Simulation summary

compound; case; functional; remark; momentum-transfer cross section (at 100 eV) [Å²]; momentum-transfer cross section (at 300 eV) [Å²]
isolated system of one neutral tantalum atom and one neutral lead atom; lowest electronic state found, classical scattering, repulsive part of the potential, vs. center-of-mass energy; scalar-relativistic MP2; "not checked against measurements; less sure, as one determinant describes the pair poorly"; 5.94; 3.88